Q: What does harmonic phonons (r²SCAN+U, with PBEsol+U's Born charges) give for Li2VSiO5 (lithium vanadyl silicate) (space group P4/nmm)?
A: The softest zone-centre optic mode frequency (r²SCAN+U, negative when imaginary) is 104 cm⁻¹, the highest zone-centre mode frequency from r²SCAN+U, neglecting LO–TO splitting is 1004 cm⁻¹, the min ωph(q) over cell-doubling q (r2SCAN+U, < 0 if imaginary) is 37 cm⁻¹, the largest imaginary phonon frequency (r2SCAN+U, reported as negative, 0 if none) is 0 cm⁻¹, the highest lattice vibrational frequency from r2SCAN with a Hubbard U correction is 1064 cm⁻¹ and the r²SCAN+U mean phonon frequency ⟨ω⟩ is 451 cm⁻¹.

Q: What does DD-RSH-CAM with spin-orbit coupling give for CdSi2O5 (space group Pbam)?
A: The theoretical Eg^dir − Eg (DD-RSH-CAM) is 0.05 eV.